First-principles data

| compound | symmetry | case | functional | remark | result |
|---|---|---|---|---|---|
| W2MoGe3Si3 | Cm | (010)-oriented surface, 4.6 Å thick film | PBEsol | doubtful: it includes the strain energy of another functional's geometry | γ_surf 2.11 J/m^2 |
| W2S3Se | P3m1 | Bi substituting for W (next to 6 S), 1 in 8 | PBE+D3(BJ) | doubtful | net μ_spin per cell 0.073 Bohr magnetons; maximum site-projected spin moment 0.015 Bohr magnetons |